Simulation summary

Task: estimate the DFT-HSE06 result for the (110) surface of Ta4Rh5In [P4/mmm] (6.1 Å film).
Answer: electron work function 4.45 eV

Task: estimate the DFT (LDA) result for a (11-20) film of Y2CuAs2 (about 8 Å thick (on the ordered crystal's own axes), with Li for the outermost Cu).
Answer: electron work function 2.94 eV

Q: What does mBEEF give for the (10-10) face of Ga2Pd2ScLa [#164] (film 11.5 angstroms in thickness)?
A: The electron work function is 4.36 eV.

Task: estimate the HISS result for the (010) face of Ir5V [#65] (film 11.4 angstroms in thickness).
Answer: electron work function 5.09 eV

Task: estimate the r²SCAN+SOC result for the (10-10) face of ordered Ta0.5Nb0.5N [#189] (film 10.3 angstroms in thickness).
Answer: electron work function 4.37 eV

Task: estimate the DFT-HSE06 result for the (110) surface of TiCoNiZn [F-43m] (8.1 Å film).
Answer: electron work function 4.40 eV

Task: estimate the DFT-HSE06 result for the (10-11) surface of Ti4Mo3 [R-3m] (11.3 Å film).
Answer: electron work function 3.13 eV

Q: What does DFT-r2SCAN give for the (110) face of ordered ZrIn0.5Al0.5 [#123] (film 8.6 angstroms in thickness)?
A: The electron work function is 3.83 eV.

Task: estimate the r²SCAN+SOC result for the (100) face of RuLaGe [#129] (film 12.9 angstroms in thickness).
Answer: electron work function 3.13 eV

Task: estimate the DFT-HSE06 result for the (100) surface of BaGa3Al [I4mm] (9.1 Å film).
Answer: electron work function 3.53 eV

Q: What does optPBE-vdW give for the (010) face of Pd3PtMg2 [#65] (film 6.1 angstroms in thickness)?
A: The electron work function is 4.61 eV.

Task: estimate the DFT-r2SCAN result for a (10-10) film of SmCd2 (about 9 Å thick, with Li for the outermost Cd).
Answer: electron work function 3.09 eV